compound & space group & theory & volume [Å³ per atom] \\
\hline
Hg3Zn2S5 & R3m & GAM & 25.0 \\